{"compound": "Si(010) surface", "space_group": "P2₁/m, No. 11", "system": "film thickness: 3.8 Å, termination: H", "method": "hybrid DFT (HSE06)", "electron affinity χ [eV]": 2.32}
{"compound": "InGa₄P₅(100) surface", "space_group": "I4̄m2, No. 119", "system": "5.9-Å-thick slab", "method": "PET-OMat-S (machine-learned potential)", "surface energy γ [J m⁻²]": 0.74}